{"compound": "orthorhombic Y₃ScCSb₂", "space_group": "Immm", "method": "r2SCAN", "reflection dip wavelength λ_dip [nm]": 640, "dip reflectivity R_dip [%]": 29}
{"compound": "Ca4Ga2Al", "space_group": "R-3m", "method": "r2SCAN", "reflection dip wavelength λ_dip [nm]": 650, "dip reflectivity R_dip [%]": 57}
{"compound": "rhombohedral Ti₂PTe", "space_group": "R3m", "method": "r2SCAN", "reflection dip wavelength λ_dip [nm]": 610, "dip reflectivity R_dip [%]": 39}
{"compound": "hexagonal iridium monoboride", "space_group": "P6₃/mmc", "method": "r2SCAN", "reflection dip wavelength λ_dip [nm]": 600, "dip reflectivity R_dip [%]": 43}